Computed values

| formula | system | method | remark | harmonic vibrational frequency [cm-1] |
|---|---|---|---|---|
| 2×1-reconstructed (100) face of silicon with one hydrogen atom chemisorbed on every dimer atom | band of the scissor of CH2 bonded to C and Si (one mode per cell) at the reacting site after the step Si-H* + Si(nPr)(OMe)3 → Si-Si(nPr)(OMe)2* + MeOH, supercell cross-section 1.2 nm² | r2SCAN+rVV10 | the product may have lower forms | 1426 |